Simulation summary

La4In5Te13 in #55 / SevenNet-0 (machine-learned potential) / ΔHf: -0.90 eV/atom
Sr4Si3O10 in #139 / SevenNet-0 (machine-learned potential) / ΔHf: -2.77 eV/atom
TiCoCuIr in F-43m / revTPSS / ΔHf: -0.16 eV/atom
Ti3MoC4 in #139 / rVV10 (remark: doubtful: it includes the strain energy of another functional's geometry) / ΔHf: -0.67 eV/atom
Au3Sb in Pm-3m / MS-PBEl / ΔHf: 0.04 eV/atom
V4Fe5Al in #123 / PBEsol / ΔHf: -0.28 eV/atom
La2Nb2SiO9 in #12 / r2SCAN-L (remark: doubtful: it includes the strain energy of another functional's geometry) / ΔHf: -3.17 eV/atom
Y5ScAl2O2 in #38 / LDA (remark: doubtful: it includes the strain energy of another functional's geometry) / ΔHf: -1.53 eV/atom